Calculated properties

The band of the symmetric N-C stretch of CH3 bonded to N (the lower in wavenumber of 2 such; one mode per cell) at the reacting site after the step Hf-O-H* + SiH(NMe2)3 → Hf-O-SiH(NMe2)2* + HNMe2 (earlier: HfCl4 binds at O-H and loses Cl as HCl, then H2O replaces the grafted group's Cl with OH, releasing HCl (three times)) on low-cristobalite SiO2(101) (single-silanol coverage: 4.9 nm⁻²) (cell covering 1.6 square nanometres) was studied in r2SCAN+rVV10 (remark: the product may have lower forms), where its mean length of the stretching bonds equals 1.474 Å, its Cartesian force constant between the bond's two atoms (along the bond) equals 18.1 eV/Å² and its share of the named motion in the band equals 53 %.